Computed values

HfZrO$_{4}$ (Pc, monoclinic), Zr-site Y complexed with Hf-site Ta (YZr–TaHf), polar orthorhombic phase, Hf and Zr in alternate (001) planes, charge -1, spin 1/2, about C1 symmetry, nucleus: O with 1 Hf at 2.09 Å, 2 Zr at 2.17 to 2.21 Å and 1 Ta at 2.27 Å, 2.27 Å from the atom with the most spin | r2SCAN on HSE06 geometries (remark: in a test radical the isotropic part was over 25% off the all-electron value) | isotropic hyperfine parameter a for ¹⁷O -3.34 MHz | uniaxial hyperfine constant b of the oxygen-17 nucleus (A∥ = a + 2b) -3.54 MHz
monoclinic HfO$_{2}$, Hf-site Sn complexed with O-site N (SnHf–NO), charge +2, spin 1/2, on the O site with 3 Hf at a mean 2.08 Å, about C1 symmetry, nucleus: O with 1 N at 1.39 Å and 3 Hf at 2.25 to 2.28 Å, 1.39 Å from the atom with the most spin | DFT-HSE06 | isotropic hyperfine parameter a for ¹⁷O -12.7 MHz | uniaxial hyperfine constant b of the oxygen-17 nucleus (A∥ = a + 2b) -21.2 MHz | ¹⁷O quadrupolar coupling constant C$_{Q}$ -11.6 MHz | nuclear quadrupole coupling asymmetry η 0.49 | integrated spin magnetization in the atom's Voronoi volume 0.112 electrons | s contribution to the site's PAW-sphere spin magnetisation 0.002 electrons
sapphire (Al$_{2}$O$_{3}$), O interstitial complexed with Al-site Hf ($\mathrm{O_{i}}$–$\mathrm{Hf_{Al}}$), charge +2, spin 1/2, about C1 symmetry, nucleus: O with 4 Al at 1.89 to 1.95 Å, 2.27 Å from the atom with the most spin | DD-PBE0 on HSE06 geometries | isotropic hyperfine parameter a for ¹⁷O -8.55 MHz | uniaxial hyperfine constant b of the oxygen-17 nucleus (A∥ = a + 2b) -7.16 MHz | ¹⁷O quadrupolar coupling constant C$_{Q}$ -2.63 MHz | integrated spin magnetization in the atom's Voronoi volume 0.036 electrons
monoclinic ZrO$_{2}$ (P2$_{1}$/c, monoclinic), Zr-site Au (AuZr), charge 0, spin 1/2, about C1 symmetry, nucleus: O with 1 Au at 1.98 Å and 2 Zr at 2.11 to 2.16 Å, 2.78 Å from the atom with the most spin | PBEsol on HSE06 geometries (remark: this charge is never the stable one) | isotropic hyperfine parameter a for ¹⁷O -4.41 MHz | uniaxial hyperfine constant b of the oxygen-17 nucleus (A∥ = a + 2b) -3.83 MHz | ¹⁷O quadrupolar coupling constant C$_{Q}$ -7.05 MHz | integrated spin magnetization in the atom's Voronoi volume 0.022 electrons
alpha-quartz SiO2 (P3221), Ag on Si's site, charge +1, spin 1, about C1 symmetry, nucleus: O with 1 Si at 1.70 Å and 1 Ag at 2.23 Å, 2.94 Å from the atom with the most spin | r2SCAN on HSE06 geometries (remark: a lower, rearranged state exists; may be spin-contaminated; in a test radical the isotropic part was over 25% off the all-electron value) | isotropic hyperfine parameter a for ¹⁷O -46.7 MHz | uniaxial hyperfine constant b of the oxygen-17 nucleus (A∥ = a + 2b) -60.7 MHz